Simulation summary

CH3NH(ads) → CH3(ads) + NH(ads) on mixed-terminated (Co/Si) CoSi(100)
functional: r2SCAN+rVV10//rev-vdW-DF2
remark: not checked against measurements; the slab's lower magnetic state isn't used
reaction energy with each species adsorbed separately: 0.09 eV